Calculated properties

| Crystal | Space group | Case | Theory | Result | expt. |
|---|---|---|---|---|---|
| trigonal TaNbCr₂C₂ | P3m1, trigonal | - | DFT (r2SCAN) | crystal density 9.372 g/cm^3; ⟨dNN⟩ 2.048 Å; a-axis length 3.008 Å; c 9.088 Å; average distance from Cr to its 3 nearest neighbors 1.988 Å | - |
| hexagonal NaBC | P6₃/mmc, hexagonal | - | DFT (r2SCAN) | crystal density 2.682 g/cm^3; ⟨dNN⟩ 1.959 Å; a-axis length 2.808 Å; c 8.306 Å; average distance from Na to its 12 nearest neighbors 2.634 Å | - |
| tetragonal CsAuSe₂ | P4/mbm, tetragonal | - | hybrid DFT (HSE06) | crystal density 6.047 g/cm^3; ⟨dNN⟩ 2.802 Å; a-axis length 8.448 Å; c 3.754 Å; average distance from Se to its 2 nearest neighbors 2.484 Å | - |
| monoclinic KTiO₃ | C2/m, monoclinic | - | hybrid DFT (HSE06) | crystal density 3.643 g/cm^3; ⟨dNN⟩ 1.907 Å; a-axis length 10.13 Å; cell length b 4.052 Å; c 6.796 Å; lattice angle β of the conventional cell 118.1 degrees | - |
| Sr2Ag4ZnGe3 | P-4m2 | - | DFT (r2SCAN) | crystal density 6.844 g/cm^3; ⟨dNN⟩ 2.764 Å; a-axis length 4.454 Å; c 10.88 Å; average distance from Ag to its 4 nearest neighbors 2.642 Å | - |
| LaZrScSi | C2/m | 2 + 2 superlattice | DFT (r2SCAN) | crystal density 5.021 g/cm^3; ⟨dNN⟩ 2.960 Å; a-axis length 20.99 Å; cell length b 4.359 Å; c 8.767 Å; lattice angle β of the conventional cell 90.04 degrees | - |
| orthorhombic Mo₄Co₂CuNi | Pmm2, orthorhombic | 2/2 superlattice | DFT (r2SCAN) | crystal density 10.04 g/cm^3; ⟨dNN⟩ 2.584 Å; a-axis length 2.621 Å; cell length b 4.253 Å; c 18.52 Å; average distance from Ni to its 12 nearest neighbors 2.616 Å | - |
| NbMoB4 | P6/mmm | 1 + 1 superlattice | DFT (r2SCAN) | crystal density 7.157 g/cm^3; ⟨dNN⟩ 1.993 Å; a-axis length 3.085 Å; c 6.535 Å; average distance from Mo to its 12 nearest neighbors 2.407 Å; average distance from Nb to its 12 nearest neighbors 2.427 Å | - |
| orthorhombic IrPtSi₂ | Pmc2₁, orthorhombic | 3/3 superlattice | DFT (r2SCAN) | crystal density 12.57 g/cm^3; ⟨dNN⟩ 2.384 Å; a-axis length 10.54 Å; cell length b 6.071 Å; c 5.492 Å; average distance from Pt to its 10 nearest neighbors 2.681 Å | - |
| monoclinic TiRh₂ | C2/m, monoclinic | - | DFT (r2SCAN) | crystal density 9.848 g/cm^3; ⟨dNN⟩ 2.636 Å; a-axis length 8.496 Å; cell length b 3.870 Å; c 5.360 Å; lattice angle β of the conventional cell 103.8 degrees | - |
| rhombohedral Sc₂AsS | R3̄m, rhombohedral | - | DFT (r2SCAN) | crystal density 4.272 g/cm^3; ⟨dNN⟩ 2.672 Å; a-axis length 3.786 Å; c 18.50 Å; average distance from As to its 6 nearest neighbors 2.680 Å | - |
| monoclinic HfTaTeSSe₂ | Pm, monoclinic | 2/2 superlattice | r²SCAN+rVV10 | crystal density 7.805 g/cm^3; ⟨dNN⟩ 2.605 Å; a-axis length 6.287 Å; cell length b 3.620 Å; c 25.32 Å; lattice angle β of the conventional cell 90.05 degrees | - |
| monoclinic MgCoPtSi₂ | C2/m, monoclinic | 1/1 superlattice | DFT (r2SCAN) | crystal density 7.343 g/cm^3; ⟨dNN⟩ 2.417 Å; a-axis length 5.329 Å; cell length b 6.689 Å; c 8.491 Å; lattice angle β of the conventional cell 91.61 degrees | - |
| tetragonal PdRhAl₄ | P4/mmm, tetragonal | 1/1 superlattice | DFT (r2SCAN) | crystal density 5.216 g/cm^3; ⟨dNN⟩ 2.526 Å; a-axis length 4.141 Å; c 5.889 Å; average distance from Pd to its 8 nearest neighbors 2.564 Å; average distance from Rh to its 8 nearest neighbors 2.518 Å | - |
| tetragonal CaRhGeN | P4/nmm, tetragonal | - | DFT (r2SCAN) | crystal density 5.773 g/cm^3; ⟨dNN⟩ 2.073 Å; a-axis length 3.899 Å; c 8.691 Å; average distance between each Ge atom and its closest neighbour 1.796 Å | - |
| orthorhombic Ir₂Rh₄Al₃Ga₃ | Pmmm, orthorhombic | 1/1 superlattice | DFT (r2SCAN) | crystal density 11.19 g/cm^3; ⟨dNN⟩ 2.587 Å; a-axis length 2.996 Å; cell length b 5.984 Å; c 8.994 Å; average distance from Ga to its 8 nearest neighbors 2.599 Å | - |
| full-Heusler FeCo₂Si | - | - | DFT (PBEsol) | crystal density 7.863 g/cm^3; ⟨dNN⟩ 2.401 Å; a-axis length 5.545 Å; average distance from Si to its 8 nearest neighbors 2.401 Å | a = 5.64 Å (bulk) |
| tetragonal Fe₄Ni₂AlGa | P4̄m2, tetragonal | 2/2 superlattice | DFT (PBEsol) | crystal density 8.005 g/cm^3; ⟨dNN⟩ 2.450 Å; a-axis length 4.010 Å; c 11.29 Å; average distance from Ga to its 8 nearest neighbors 2.453 Å; average distance from Al to its 8 nearest neighbors 2.450 Å | - |
| rhombohedral Ti₂Zn₃Rh₃ | R3̄m, rhombohedral | 1/1 superlattice | DFT (r2SCAN) | crystal density 8.808 g/cm^3; ⟨dNN⟩ 2.668 Å; a-axis length 5.529 Å; c 12.83 Å; average distance from Rh to its 12 nearest neighbors 2.716 Å; average distance from Zn to its 12 nearest neighbors 2.716 Å | - |
| BiSbNb2O8 | Cm | 1 + 1 superlattice | DFT (r2SCAN) | crystal density 6.415 g/cm^3; ⟨dNN⟩ 1.994 Å; a-axis length 15.16 Å; cell length b 3.899 Å; c 5.647 Å; lattice angle β of the conventional cell 92.09 degrees | - |
| TaNbS4 | P-3m1 | 1 + 1 superlattice | r²SCAN+D3(BJ) | crystal density 5.765 g/cm^3; ⟨dNN⟩ 2.469 Å; a-axis length 3.366 Å; c 11.80 Å; average distance from Nb to its 6 nearest neighbors 2.472 Å; average distance from Ta to its 6 nearest neighbors 2.465 Å | - |
| trigonal LiCoIrSi | P3m1, trigonal | 3/3 superlattice | DFT (r2SCAN) | crystal density 10.73 g/cm^3; ⟨dNN⟩ 2.359 Å; a-axis length 3.967 Å; c 9.747 Å; average distance from Co to its 8 nearest neighbors 2.402 Å; average distance from Ir to its 8 nearest neighbors 2.462 Å | - |
| orthorhombic InCrFBrCl | Pmm2, orthorhombic | 2/2 superlattice | DFT (r2SCAN) | crystal density 4.486 g/cm^3; ⟨dNN⟩ 2.487 Å; a-axis length 3.959 Å; cell length b 5.330 Å; c 10.57 Å; average distance from Br to its 2 nearest neighbors 2.699 Å | - |
| tetragonal CaYSeS | P4mm, tetragonal | 4/4 superlattice | DFT (r2SCAN) | crystal density 4.287 g/cm^3; ⟨dNN⟩ 2.808 Å; a-axis length 4.036 Å; c 22.82 Å; average distance from Se to its 6 nearest neighbors 2.877 Å; average distance from S to its 6 nearest neighbors 2.831 Å | - |
| orthorhombic ZrTiPt₂Si₄ | Amm2, orthorhombic | 1/1 superlattice | DFT (r2SCAN) | crystal density 8.351 g/cm^3; ⟨dNN⟩ 2.451 Å; a-axis length 3.861 Å; cell length b 3.679 Å; c 17.96 Å; average distance from Zr to its 10 nearest neighbors 2.910 Å | - |
| Ti2TaMoCu2 | P4mm | 1 + 1 superlattice | DFT (r2SCAN) | crystal density 9.251 g/cm^3; ⟨dNN⟩ 2.650 Å; a-axis length 3.170 Å; c 8.926 Å; average distance from Mo to its 14 nearest neighbors 2.909 Å; average distance from Ta to its 14 nearest neighbors 2.942 Å | - |
| tetragonal TaNbCo | P4/mbm, tetragonal | 1/1 superlattice | DFT (r2SCAN) | crystal density 12.00 g/cm^3; ⟨dNN⟩ 2.563 Å; a-axis length 6.072 Å; c 4.994 Å; average distance from Ta to its 15 nearest neighbors 2.970 Å; average distance from Nb to its 15 nearest neighbors 2.975 Å | - |
| AgHgAlGaO4 | P3m1 | 1 + 1 superlattice | DFT (r2SCAN) | crystal density 8.041 g/cm^3; ⟨dNN⟩ 2.030 Å; a-axis length 2.942 Å; c 12.92 Å; average distance from Al to its 6 nearest neighbors 1.940 Å; average distance from Ga to its 6 nearest neighbors 1.983 Å | - |
| orthorhombic SnPbSb₂O₄ICl | Amm2, orthorhombic | 1/1 superlattice | hybrid DFT (HSE06) | crystal density 6.201 g/cm^3; ⟨dNN⟩ 2.396 Å; a-axis length 5.451 Å; cell length b 5.628 Å; c 13.89 Å; average distance from Pb to its 4 nearest neighbors 2.637 Å | - |
| K2AlInSb2 | P21/m | 4 + 4 superlattice | hybrid DFT (HSE06) | crystal density 3.672 g/cm^3; ⟨dNN⟩ 3.008 Å; a-axis length 8.133 Å; cell length b 4.597 Å; c 22.75 Å; lattice angle β of the conventional cell 99.59 degrees | - |
| orthorhombic In₂Au₄BiSb | Amm2, orthorhombic | 1/1 superlattice | DFT (r2SCAN) | crystal density 12.46 g/cm^3; ⟨dNN⟩ 2.839 Å; a-axis length 8.238 Å; cell length b 4.023 Å; c 10.84 Å; average distance from Sb to its 5 nearest neighbors 2.836 Å | - |
| orthorhombic Sc₂Zr₃Ti₃P₄ | Pmm2, orthorhombic | 1/1 superlattice | DFT (r2SCAN) | crystal density 5.102 g/cm^3; ⟨dNN⟩ 2.667 Å; a-axis length 3.760 Å; cell length b 3.766 Å; c 14.51 Å; average distance from Ti to its 5 nearest neighbors 2.680 Å | - |